First-principles data

Cu [Fm-3m], neutral C interstitial, 27-atom cell, from the pure elements by DFT (PBE) (remark: doubtful: it includes the strain energy of another functional's geometry) => energy of formation 3.06 eV
cubic SrTiO3, neutral Sr vacancy (VSr), 35-site supercell, all Δμ = 0 relative to the elemental phases by PET-OMat-S (machine-learned potential) => energy of formation 8.12 eV
ordered AlP0.5As0.5 [P-4m2, tetragonal], neutral Al vacancy (VAl), 32-site supercell, all Δμ = 0 relative to the elemental phases by DFT (PBE) => energy of formation 4.51 eV
ordered AlSb0.25P0.25As0.5 [Pm, monoclinic], neutral interstitial Li (Li_i), 32-site supercell, all Δμ = 0 relative to the elemental phases by PET-OMAD-S+D3(BJ) (machine-learned potential) => energy of formation -0.77 eV